DFT results

Within PBEsol, ScGaO<sub>3</sub> in I4/mcm, No. 140 is found to have an effective mass of electrons of 1.53 mₑ. Within PBE, ordered Sn<sub>0.1</sub>Si<sub>0.4</sub>Ge<sub>0.5</sub> in R3m, No. 160 (-3% biaxial strain in the (0001) plane, other dimensions held) is found to have an average DOS within approximately ±0.2 eV of the Fermi level of 0.097 states/eV per atom, a strain energy of 22.98 meV atom⁻¹ and a mean in-plane normal stress in the tension-positive convention of -5.536 GPa. tetragonal Ruddlesden-Popper Sr<sub>3</sub>Hf<sub>2</sub>O<sub>7</sub> (-0.8% biaxial strain in the (001) plane) was studied in r²SCAN, where its effective mass of electrons equals 0.51 mₑ. Within PET-OMat-S (machine-learned potential), ordered Si<sub>0.5</sub>Sn<sub>0.5</sub> in R3m, No. 160 (-1.5% biaxial strain in the (0001) plane) is found to have an atomic volume of 27 Å^3/atom. LiNbO<sub>3</sub> in C2/m, No. 12 (+1.6% uniaxial strain along [100], other dimensions held) was studied in PBEsol (remark: doubtful), where its effective mass of electrons equals 2.43 mₑ. Within PET-OMAD-S (machine-learned potential), NbAg in R-3m is found to have an energy per atom referenced to the Pmma structure of -44.28 meV atom⁻¹. ordered In<sub>0.5</sub>Ga<sub>0.5</sub>P in P-4m2, No. 115 (on the lattice of InGaAs2) was studied in LDA, where its G<sub>H</sub> equals 37.81 GPa, its Young's modulus (Voigt–Reuss–Hill average) equals 87.97 GPa, its second-order elastic constant C<sub>11</sub> equals 98.23 GPa, its second-order elastic constant C<sub>12</sub> equals 6.36 GPa and its second-order elastic constant C<sub>13</sub> equals 25.00 GPa. ordered Cd<sub>0.5</sub>Hg<sub>0.5</sub>S in P-4m2, No. 115 was studied in PBEsol+D3(BJ), where its atomic volume equals 24 Å^3/atom. Within PBE, CrCo3 in R-3m (remark: doubtful) is found to have an average DOS within approximately ±0.2 eV of the Fermi level of 1.474 states/eV per atom. In experiments on InN (P63mc), the band gap is 0.7 eV (300 K, direct). wurtzite InN was studied in HSE06, where its calculated VBM–CBM gap equals 0.6 eV. Within vdW-DF-C09, HfW<sub>3</sub>N<sub>4</sub> in Cmmm, No. 65 is found to have an atomic volume of 10 Å^3/atom. Within PBEsol, CuInSnO<sub>4</sub> in Pmc2<sub>1</sub>, No. 26 is found to have an E<sub>form</sub> of -1.2 eV per atom.